With PBEsol, we obtain for the point defect V(F)^{0} (next to 1 Mn and 2 Ni) in NiMnF4 [Cmmm, no. 65] (24-atom host supercell, chemical potentials taken from the elemental phases) a ΔE_f of 4.33 eV.